non-crystalline In-Ga oxide of metal composition In:Ga = 1:5, Ga atom (bonded to 5 O; 3.90 Å from the defect) at interstitial H (charge -1; as H on metal; nearest metals Ga at 1.5 Å, Ga at 2.2 Å, Ga at 2.6 Å, Ga at 3.2 Å and Ga at 3.3 Å) | LAK on r²SCAN geometries (remark: such values missed their lab check; a learned potential made the glass; usually not the lowest form at this charge) | gallium-71 quadrupolar coupling C_Q: 15.2 MHz
non-crystalline Ga-Zn oxide of metal composition Ga:Zn = 1:2, Ga atom (bonded to 5 O; 2.62 Å from the defect) at interstitial H (charge +1; as a hydroxyl; nearest metals Zn at 2.3 Å, Zn at 2.5 Å, Ga at 2.6 Å, Zn at 2.8 Å and Ga at 2.9 Å) | HSE06 on r²SCAN geometries (remark: such values missed their lab check; a learned potential made the glass; includes a lasting rearrangement of the glass; the sign means little, as η is near 1) | gallium-71 quadrupolar coupling C_Q: 11.3 MHz
non-crystalline Ga-Zn oxide of metal composition Ga:Zn = 5:1, Ga atom (bonded to 4 O at 1.85 to 1.87 Å), defect-free quenched configuration #8 | HSE06 on r²SCAN geometries (remark: such values missed their lab check; a learned potential made the glass) | gallium-71 quadrupolar coupling C_Q: 11.8 MHz
amorphous Ga-Zn oxide (Ga:Zn = 2:1), Ga atom (bonded to 4 O at 1.81 to 1.90 Å) (the higher in coupling of 2 such), defect-free, quenched sample 4 | r²SCAN (remark: such values missed their lab check; a learned potential made the glass) | gallium-71 quadrupolar coupling C_Q: -12.2 MHz | quadrupolar asymmetry: 0.63
amorphous InGaZnO_x (In/Ga/Zn molar ratio 1/4/1), Ga atom (bonded to 5 O at 1.86 to 2.02 Å), defect-free quenched configuration #7 | HSE06 on r²SCAN geometries (remark: such values missed their lab check; a learned potential made the glass) | gallium-71 quadrupolar coupling C_Q: 11.4 MHz
non-crystalline In-Ga oxide of metal composition In:Ga = 1:2, Ga atom (bonded to 4 O; 3.72 Å from the defect) at an O vacancy (charge 0; the missing O was bonded to 2 In and 1 Ga; nearest metals Ga at 1.4 Å, In at 2.1 Å, In at 2.5 Å, Ga at 2.9 Å and Ga at 3.3 Å) | r²SCAN (remark: such values missed their lab check; a learned potential made the glass) | gallium-71 quadrupolar coupling C_Q: 9.8 MHz | quadrupolar asymmetry: 0.67
amorphous form of Ga2O3, Ga atom (bonded to 4 O at 1.81 to 1.86 Å), defect-free quenched configuration #8 | HSE06 on r²SCAN geometries (remark: such values missed their lab check; a learned potential made the glass) | gallium-71 quadrupolar coupling C_Q: -14.9 MHz
amorphous InGaZnO_x (In/Ga/Zn molar ratio 1/2/1), Ga atom (bonded to 4 O; 3.79 Å from the defect) at an O vacancy (charge +2; the missing O was bonded to 2 In, 1 Ga and 1 Zn; nearest metals In at 2.3 Å, In at 2.5 Å, Ga at 2.5 Å, Zn at 2.5 Å and In at 3.3 Å) | r²SCAN (remark: such values missed their lab check; a learned potential made the glass) | gallium-71 quadrupolar coupling C_Q: 13.4 MHz | quadrupolar asymmetry: 0.68
amorphous In-Ga-Zn oxide (In:Ga:Zn = 3:2:1), Ga atom (bonded to 4 O; 2.37 Å from the defect) at interstitial H (charge -1; as H on metal; nearest metals In at 1.8 Å, Ga at 2.4 Å, Ga at 2.9 Å, In at 2.9 Å and Zn at 3.0 Å) | r²SCAN (remark: such values missed their lab check; a learned potential made the glass; usually not the lowest form at this charge) | gallium-71 quadrupolar coupling C_Q: -29.2 MHz | quadrupolar asymmetry: 0.51
non-crystalline In-Ga oxide of metal composition In:Ga = 2:1, Ga atom (bonded to 5 O; to 4 O without the defect; 3.54 Å from the defect) at an O vacancy with one H 2.6 Å away (charge -1; as H on metal; the missing O was bonded to 3 In and 1 Ga; the metals nearest to the vacant site are In at 1.7 Å, Ga at 2.2 Å, In at 2.2 Å, Ga at 2.5 Å and Ga at 3.5 Å) | r²SCAN (remark: such values missed their lab check; a learned potential made the glass; metals trap two of the electrons, and in HSE06 such forms are almost never as stable as charge +1) | gallium-71 quadrupolar coupling C_Q: -17.4 MHz | quadrupolar asymmetry: 0.82
amorphous InGaZnO_x (In/Ga/Zn molar ratio 2/3/1), Ga atom (bonded to 5 O; 2.82 Å from the defect) at interstitial H (charge +1; as a hydroxyl; nearest metals Ga at 2.4 Å, Ga at 2.6 Å, In at 2.7 Å, Ga at 2.8 Å and Ga at 3.0 Å) | r²SCAN (remark: such values missed their lab check; a learned potential made the glass) | gallium-71 quadrupolar coupling C_Q: 10.5 MHz | quadrupolar asymmetry: 0.64
non-crystalline Ga-Zn oxide of metal composition Ga:Zn = 1:1, Ga atom (bonded to 4 O; 3.98 Å from the defect) at an O vacancy holding two H (charge +2; as one H on metal and a hydroxyl; the missing O was bonded to 1 Ga and 2 Zn; nearest metals Ga at 1.7 Å, Zn at 2.1 Å, Zn at 2.1 Å, Zn at 2.9 Å and Zn at 3.8 Å) | LAK on r²SCAN geometries (remark: such values missed their lab check; a learned potential made the glass) | gallium-71 quadrupolar coupling C_Q: 13.8 MHz